compound; space group; functional; result
PdRh4Y5; P4/mmm; r2SCAN meta-GGA; "partial DOS of Y 4d states at E_F per eV and Y atom 0.39; partial DOS of Rh 4d states at E_F per eV and Rh atom 0.40; partial DOS of Pd 4d states at E_F per eV and Pd atom 0.19"
BaNiAl9; P63/mmc; r2SCAN meta-GGA; "partial DOS of Ba 5d states at E_F per eV and Ba atom 0.42; partial DOS of Ni 3d states at E_F per eV and Ni atom 0.26; partial DOS of Al 3p states at E_F per eV and Al atom 0.20"
Sc2Rh5B4; Fmmm; r2SCAN meta-GGA; "partial DOS of Sc 3d states at E_F per eV and Sc atom 0.83; partial DOS of Rh 4d states at E_F per eV and Rh atom 0.21; partial DOS of B 2p states at E_F per eV and B atom 0.14"
AsBiSSn; Pmm2; r2SCAN+rVV10; "partial DOS of Sn 5s states at E_F per eV and Sn atom 0.018; partial DOS of Sn 5p states at E_F per eV and Sn atom 0.044; partial DOS of Bi 6s states at E_F per eV and Bi atom 0.004; partial DOS of Bi 6p states at E_F per eV and Bi atom 0.084; partial DOS of As 4s states at E_F per eV and As atom 0.008; partial DOS of As 4p states at E_F per eV and As atom 0.048"
Rh3Ti4W; P4/mmm; r2SCAN meta-GGA; "partial DOS of Ti 3d states at E_F per eV and Ti atom 0.84; partial DOS of W 5d states at E_F per eV and W atom 0.68; partial DOS of Rh 4d states at E_F per eV and Rh atom 0.57"
Sc3Ni5Ga6; Pmmn; r2SCAN meta-GGA; "partial DOS of Sc 3d states at E_F per eV and Sc atom 0.70; partial DOS of Ni 3d states at E_F per eV and Ni atom 0.49; partial DOS of Ga 4s states at E_F per eV and Ga atom 0.036; partial DOS of Ga 4p states at E_F per eV and Ga atom 0.38"
Ca3Ga2In; P4/mmm; r2SCAN meta-GGA; "partial DOS of Ca 3d states at E_F per eV and Ca atom 0.29; partial DOS of In 5s states at E_F per eV and In atom 0.045; partial DOS of In 5p states at E_F per eV and In atom 0.47; partial DOS of Ga 4s states at E_F per eV and Ga atom 0.038; partial DOS of Ga 4p states at E_F per eV and Ga atom 0.47"
Ti5Sn; P-62m; r2SCAN meta-GGA; "partial DOS of Ti 3d states at E_F per eV and Ti atom 1.06; partial DOS of Sn 5s states at E_F per eV and Sn atom 0.015; partial DOS of Sn 5p states at E_F per eV and Sn atom 0.21"
AgCTi3; Cmcm; r2SCAN meta-GGA; "partial DOS of Ti 3d states at E_F per eV and Ti atom 1.10; partial DOS of Ag 4d states at E_F per eV and Ag atom 0.11; partial DOS of C 2p states at E_F per eV and C atom 0.063"
NbTa4W4; I4/mmm; r2SCAN meta-GGA; "partial DOS of Ta 5d states at E_F per eV and Ta atom 0.74; partial DOS of Nb 4d states at E_F per eV and Nb atom 1.14; partial DOS of W 5d states at E_F per eV and W atom 0.57"
SrPt3Zn2; P6/mmm; r2SCAN meta-GGA; "partial DOS of Sr 4d states at E_F per eV and Sr atom 0.32; partial DOS of Pt 5d states at E_F per eV and Pt atom 0.24; partial DOS of Zn 3d states at E_F per eV and Zn atom 0.010"
CuRh3Zr2; P-3m1; r2SCAN meta-GGA; "partial DOS of Zr 4d states at E_F per eV and Zr atom 0.35; partial DOS of Rh 4d states at E_F per eV and Rh atom 0.25; partial DOS of Cu 3d states at E_F per eV and Cu atom 0.052"
Mg2CuAu4Sn; R-3m; r2SCAN meta-GGA; "partial DOS of Cu 3d states at E_F per eV and Cu atom 0.098; partial DOS of Au 5d states at E_F per eV and Au atom 0.058; partial DOS of Sn 5s states at E_F per eV and Sn atom 0.079; partial DOS of Sn 5p states at E_F per eV and Sn atom 0.44"
Mg14YZr; Pm; r2SCAN meta-GGA; "partial DOS of Y 4d states at E_F per eV and Y atom 1.11; partial DOS of Zr 4d states at E_F per eV and Zr atom 1.03"
AgGeSr2; P2_1/m; r2SCAN meta-GGA; "partial DOS of Sr 4d states at E_F per eV and Sr atom 0.52; partial DOS of Ag 4d states at E_F per eV and Ag atom 0.042; partial DOS of Ge 4s states at E_F per eV and Ge atom 0.031; partial DOS of Ge 4p states at E_F per eV and Ge atom 0.80"
ScZr6Fe2; C2/m; r2SCAN meta-GGA; "partial DOS of Sc 3d states at E_F per eV and Sc atom 0.54; partial DOS of Zr 4d states at E_F per eV and Zr atom 0.80; partial DOS of Fe 3d states at E_F per eV and Fe atom 0.47"
Hf2Pd3Zr; Cmmm; r2SCAN meta-GGA; "partial DOS of Hf 5d states at E_F per eV and Hf atom 0.97; partial DOS of Zr 4d states at E_F per eV and Zr atom 1.70; partial DOS of Pd 4d states at E_F per eV and Pd atom 0.27"
Ir2NiZn3; Cmmm; r2SCAN meta-GGA; "partial DOS of Ni 3d states at E_F per eV and Ni atom 0.63; partial DOS of Ir 5d states at E_F per eV and Ir atom 0.57; partial DOS of Zn 3d states at E_F per eV and Zn atom 0.022"
Sn5Te7; P-3m1; r2SCAN+rVV10; "partial DOS of Sn 5s states at E_F per eV and Sn atom 0.28; partial DOS of Sn 5p states at E_F per eV and Sn atom 0.12; partial DOS of Te 5s states at E_F per eV and Te atom 0.011; partial DOS of Te 5p states at E_F per eV and Te atom 0.51"
Y2ZnIn3; Fmmm; r2SCAN meta-GGA; "partial DOS of Y 4d states at E_F per eV and Y atom 0.82; partial DOS of Zn 3d states at E_F per eV and Zn atom 0.011; partial DOS of In 5s states at E_F per eV and In atom 0.015; partial DOS of In 5p states at E_F per eV and In atom 0.23"
IrLaRh2; R-3m; r2SCAN meta-GGA; "partial DOS of La 5d states at E_F per eV and La atom 0.30; partial DOS of La 4f states at E_F per eV and La atom 0.062; partial DOS of Rh 4d states at E_F per eV and Rh atom 0.84; partial DOS of Ir 5d states at E_F per eV and Ir atom 1.20"
Mn3Rh3Se8; R-3m; r2SCAN meta-GGA; "partial DOS of Mn 3d states at E_F per eV and Mn atom 0.30; partial DOS of Rh 4d states at E_F per eV and Rh atom 0.10; partial DOS of Se 4p states at E_F per eV and Se atom 0.22"
Er2Mg2Ru; I4/mmm; r2SCAN meta-GGA; "partial DOS of Er 5d states at E_F per eV and Er atom 0.46; partial DOS of Ru 4d states at E_F per eV and Ru atom 0.37"
Co2Ga2Ni; Cmcm; r2SCAN meta-GGA; "partial DOS of Co 3d states at E_F per eV and Co atom 0.64; partial DOS of Ni 3d states at E_F per eV and Ni atom 0.50; partial DOS of Ga 4s states at E_F per eV and Ga atom 0.032; partial DOS of Ga 4p states at E_F per eV and Ga atom 0.18"